First-principles data

monoclinic hafnium(IV) oxide, Nb_Hf–Si_Hf, charge 0, spin 1/2, about C1 symmetry, nucleus: Si with 4 O at 1.64 to 1.72 Å, part of the defect, 3.81 Å from the atom with the most spin / DD-PBE0 on HSE06 geometries (remark: the isotropic part lacks core polarization) / isotropic ²⁹Si hyperfine coupling a -0.97 MHz / axial ²⁹Si hyperfine coupling b (A∥ = a + 2b) -0.30 MHz
3C-carborundum [F-43m, No. 216], Mo_Si, 3C polytype, charge 0, spin 1, about Td symmetry, nucleus: Si with 4 C at 1.89 Å, 4.36 Å from the atom with the most spin, mean of 6 alike / DD-PBE0 on HSE06 geometries (remark: the isotropic part lacks core polarization) / isotropic ²⁹Si hyperfine coupling a -0.92 MHz / axial ²⁹Si hyperfine coupling b (A∥ = a + 2b) -0.18 MHz
β-Si3N4 [P63/m], Nb on Si's site, charge 0, spin 1/2, about Cs symmetry, nucleus: Si with 4 N at 1.71 to 1.76 Å, 3.0 Å from the atom with the most spin, mean of 2 alike / r2SCAN on HSE06 geometries (remark: the isotropic part lacks core polarization) / isotropic ²⁹Si hyperfine coupling a -18.2 MHz / axial ²⁹Si hyperfine coupling b (A∥ = a + 2b) 0.52 MHz
diamond cubic Si [Fd-3m], W on Si's site, charge -1, spin 1/2, about D2d symmetry, nucleus: Si with 3 Si at 2.35 to 2.36 Å and 1 W at 2.41 Å, 2.41 Å from the atom with the most spin, mean of 4 alike / r2SCAN on HSE06 geometries (remark: the isotropic part lacks core polarization) / isotropic ²⁹Si hyperfine coupling a 35.4 MHz / axial ²⁹Si hyperfine coupling b (A∥ = a + 2b) 0.24 MHz
zirconium(IV) silicate [I4_1/amd, No. 141], Al_Si–Al_Si, charge -1, spin 1/2, about Cs symmetry, nucleus: Si with 4 O at 1.62 to 1.63 Å, 3.55 Å from the atom with the most spin, mean of 2 alike / HSE06 (remark: this charge is never the stable one; the isotropic part lacks core polarization) / isotropic ²⁹Si hyperfine coupling a 1.06 MHz / axial ²⁹Si hyperfine coupling b (A∥ = a + 2b) -0.30 MHz
zinc blende Si0.5Ge0.5, B_Ge–F_i, an ordered alloy, charge -1, spin 1/2, about Cs symmetry, nucleus: Si with 4 Ge at 2.38 to 2.40 Å, 5.54 Å from the atom with the most spin, mean of 2 alike / HSE06 (remark: this charge is never the stable one; probably depends on the cell's size; the isotropic part lacks core polarization) / isotropic ²⁹Si hyperfine coupling a -30.5 MHz / axial ²⁹Si hyperfine coupling b (A∥ = a + 2b) -2.13 MHz
alpha-quartz silicon(IV) oxide [P3_221, No. 154], Ga_Si–Sn_Si, charge 0, spin 1/2, about C1 symmetry, nucleus: Si with 4 O at 1.60 to 1.62 Å, 4.68 Å from the atom with the most spin / PBEsol on HSE06 geometries (remark: the isotropic part lacks core polarization) / isotropic ²⁹Si hyperfine coupling a 0.77 MHz / axial ²⁹Si hyperfine coupling b (A∥ = a + 2b) -0.09 MHz
HfSiO4 [I41/amd], Al on Si's site next to Si on Hf's site, charge 0, spin 1/2, about C1 symmetry, nucleus: Si with 6 O at 1.78 to 1.93 Å and 1 Si at 2.62 Å, part of the defect, 1.78 Å from the atom with the most spin / HSE06 (remark: a lower, rearranged state exists; the isotropic part lacks core polarization) / isotropic ²⁹Si hyperfine coupling a 20.5 MHz / axial ²⁹Si hyperfine coupling b (A∥ = a + 2b) -0.41 MHz